Computed values

crystal & case & method & remark & initial-state In 1s binding-energy shift (relative to its element's mean in the defect-free film) [eV] & initial-state In 1s binding-energy shift (relative to the same atom without the defect) [eV] \\
\hline
amorphous InGaZnO4 of low density (5.24 g/cm³) & In atom (bonded to 6 O; 3.68 Å from the defect) at interstitial H (charge -1; as H on metal; nearest metals In at 1.8 Å, Zn at 2.0 Å, Zn at 2.4 Å, Zn at 2.5 Å and In at 3.2 Å) & r²SCAN & not checked against measurements; a learned potential made the glass; usually not the lowest form at this charge; without the cell's charged background, about 0.2 eV higher per unit of positive charge; with the core hole its sign may differ & -0.29 & -0.24 \\
a-In$_{2}$O$_{3}$ & In atom (bonded to 5 O; 3.02 Å from the defect) at an O vacancy holding two H (charge 0; as two H on metals; the missing O was bonded to 4 In; nearest metals In at 2.0 Å, In at 2.1 Å, In at 2.9 Å, In at 3.2 Å and In at 3.6 Å) & r²SCAN & not checked against measurements; a learned potential made the glass; the structure isn't a minimum in HSE06; with the core hole its sign may differ & 0.22 & 0.32 \\
a-InGaZnO (In:Ga:Zn = 3:1:2) & In atom (neighbours O at 2.07, 2.11, 2.11 and 2.16 Å; nearest metal Zn at 3.16 Å; 2.31 Å from the defect) at an O vacancy (charge +2; the missing O was bonded to 3 In and 1 Ga; nearest metals Ga at 2.2 Å, In at 2.3 Å, In at 2.4 Å, In at 2.5 Å and Zn at 3.2 Å) & r²SCAN & not checked against measurements; a learned potential made the glass; without the cell's charged background, about 0.2 eV higher per unit of positive charge; with the core hole its sign may differ & 0.83 & 0.61 \\
amorphous indium-gallium oxide (1:1 In:Ga) & In atom (bonded to 6 O; 3.89 Å from the defect) at an O vacancy (charge 0; the missing O was bonded to 1 In and 3 Ga; nearest metals In at 1.5 Å, Ga at 1.6 Å, Ga at 2.7 Å, Ga at 2.7 Å and Ga at 3.1 Å) & r²SCAN & not checked against measurements; a learned potential made the glass; includes a lasting rearrangement of the glass; with the core hole its sign may differ & 0.35 & 0.04 \\
a-InGaZnO (In:Ga:Zn = 4:2:3) & In atom (neighbours O at 2.19, 2.19, 2.20, 2.23 and 2.24 Å; H at 1.83 Å; nearest metal Ga at 2.95 Å; 1.83 Å from the defect) at an O vacancy holding one H (charge -1; as H on metal; the missing O was bonded to 3 In; nearest metals In at 1.4 Å, In at 2.1 Å, In at 2.3 Å, Zn at 2.9 Å and Zn at 3.3 Å) & r²SCAN & not checked against measurements; a learned potential made the glass; it may ionize in a larger cell; metals trap two of the electrons, and in HSE06 such forms are almost never as stable as charge +1; without the cell's charged background, about 0.2 eV higher per unit of positive charge; with the core hole its sign may differ & -0.06 & -0.16 \\
a-InGaZnO (In:Ga:Zn = 2:1:1) & In atom (bonded to 5 O; 2.51 Å from the defect) at an O vacancy (charge 0; the missing O was bonded to 2 In and 2 Zn; nearest metals Zn at 1.6 Å, Zn at 1.9 Å, In at 2.1 Å, In at 2.5 Å and Ga at 3.4 Å) & r²SCAN & not checked against measurements; a learned potential made the glass; with the core hole its sign may differ & 0.38 & 0.24 \\
a-InGaZnO (In:Ga:Zn = 1:1:4) & In atom (bonded to 6 O; to 5 O without the defect; 1.85 Å from the defect) at an O vacancy (charge +2; the missing O was bonded to 2 In, 1 Ga and 1 Zn; nearest metals In at 1.9 Å, Zn at 2.0 Å, Ga at 2.4 Å, In at 2.6 Å and Zn at 3.2 Å) & r²SCAN & not checked against measurements; a learned potential made the glass; without the cell's charged background, about 0.2 eV higher per unit of positive charge; with the core hole its sign may differ & 0.27 & 0.28 \\
a-InGaZnO (In:Ga:Zn = 10:1:1) & In atom (bonded to 5 O; to 6 O without the defect; 2.33 Å from the defect) at an O vacancy holding one H (charge +1; as H on metal; the missing O was bonded to 3 In; nearest metals In at 2.0 Å, In at 2.3 Å, In at 2.4 Å, In at 3.1 Å and In at 3.6 Å) & r²SCAN & not checked against measurements; a learned potential made the glass; without the cell's charged background, about 0.2 eV higher per unit of positive charge; with the core hole its sign may differ & 0.58 & 0.30 \\
a-InGaZnO (In:Ga:Zn = 1:1:2) & In atom (bonded to 5 O; 2.95 Å from the defect) at an O vacancy holding two H (charge 0; as two H on metals; the missing O was bonded to 1 In and 3 Zn; nearest metals Zn at 1.8 Å, In at 2.1 Å, Zn at 2.1 Å, Zn at 2.6 Å and Zn at 3.5 Å) & r²SCAN & not checked against measurements; a learned potential made the glass; with the core hole its sign may differ & -0.39 & 0.14 \\
a-InGaZnO (In:Ga:Zn = 5:1:3) & In atom (with a share of the trapped electrons; neighbours O at 2.12, 2.13, 2.14 and 2.19 Å; nearest metal In at 3.02 Å; 1.69 Å from the defect) at an O vacancy (charge 0; the missing O was bonded to 4 In; nearest metals In at 1.7 Å, In at 1.9 Å, In at 2.1 Å, In at 2.6 Å and Zn at 3.2 Å) & r²SCAN & not checked against measurements; a learned potential made the glass; it may ionize in a larger cell; with the core hole its sign may differ & 0.22 & 0.18 \\
amorphous indium-gallium oxide (3:1 In:Ga) & In atom (bonded to 6 O; 3.71 Å from the defect) at an O vacancy holding one H (charge -1; as H on metal; the missing O was bonded to 2 In and 2 Ga; nearest metals Ga at 2.0 Å, In at 2.2 Å, In at 2.4 Å, Ga at 2.5 Å and Ga at 3.3 Å) & r²SCAN & not checked against measurements; a learned potential made the glass; it may ionize in a larger cell; metals trap two of the electrons, and in HSE06 such forms are almost never as stable as charge +1; includes a lasting rearrangement of the glass; without the cell's charged background, about 0.2 eV higher per unit of positive charge; with the core hole its sign may differ & -0.44 & -0.15 \\
a-InGaZnO (In:Ga:Zn = 3:2:1) & In atom (bonded to 5 O; to 6 O without the defect; 2.49 Å from the defect) at interstitial H (charge -1; as H on metal; nearest metals Ga at 1.6 Å, In at 2.5 Å, In at 2.7 Å, Ga at 3.2 Å and Ga at 3.3 Å) & r²SCAN & not checked against measurements; a learned potential made the glass; usually not the lowest form at this charge; includes a lasting rearrangement of the glass; without the cell's charged background, about 0.2 eV higher per unit of positive charge; with the core hole its sign may differ & 0.21 & 0.21 \\
amorphous indium-zinc oxide (1:2 In:Zn) & In atom (with a share of the trapped electrons; neighbours O at 2.17, 2.20, 2.34 and 2.45 Å; nearest metal Zn at 2.68 Å; 2.53 Å from the defect) at interstitial H (charge -1; as a hydroxyl; nearest metals Zn at 2.5 Å, Zn at 2.5 Å, In at 2.5 Å, Zn at 2.6 Å and Zn at 2.8 Å) & r²SCAN & not checked against measurements; a learned potential made the glass; metals trap two of the electrons, and in HSE06 such forms are almost never as stable as charge +1; without the cell's charged background, about 0.2 eV higher per unit of positive charge; with the core hole its sign may differ & 0.48 & 0.29 \\
amorphous indium-zinc oxide (5:1 In:Zn) & In atom (bonded to 5 O; to 6 O without the defect; 2.50 Å from the defect) at an O vacancy holding one H (charge +1; as H on metal; the missing O was bonded to 4 In; nearest metals In at 2.2 Å, In at 2.3 Å, In at 2.5 Å, In at 2.7 Å and Zn at 2.9 Å) & r²SCAN & not checked against measurements; a learned potential made the glass; without the cell's charged background, about 0.2 eV higher per unit of positive charge; with the core hole its sign may differ & 0.15 & 0.27 \\
amorphous In-Ga-Zn oxide (In:Ga:Zn = 4:1:1) & In atom (bonded to 6 O; 4.00 Å from the defect) at an O vacancy (charge 0; the missing O was bonded to 3 In and 1 Zn; nearest metals In at 1.7 Å, In at 2.1 Å, Zn at 2.3 Å, In at 2.4 Å and Zn at 3.3 Å) & r²SCAN & not checked against measurements; a learned potential made the glass; it may ionize in a larger cell; with the core hole its sign may differ & -0.10 & 0.05 \\
amorphous In-Ga oxide (In:Ga = 1:5) & In atom (bonded to 6 O; 2.57 Å from the defect) at interstitial H (charge -1; as a hydroxyl; nearest metals Ga at 2.5 Å, In at 2.6 Å, Ga at 2.7 Å, Ga at 3.0 Å and Ga at 3.1 Å) & r²SCAN & not checked against measurements; a learned potential made the glass; metals trap two of the electrons, and in HSE06 such forms are almost never as stable as charge +1; without the cell's charged background, about 0.2 eV higher per unit of positive charge; with the core hole its sign may differ & -0.33 & -0.73 \\